Calculated properties

formula & symmetry & case & method & result \\
\hline
Hf2IrAl8 & #123 & neutral O in an interstitial position, supercell size: 33 atoms, reference: pure elements & SevenNet-0 (machine-learned potential) & formation energy -2.5 eV \\
NbRh3Co3Al & Amm2 & - & r²SCAN & volume 13 Å³/atom \\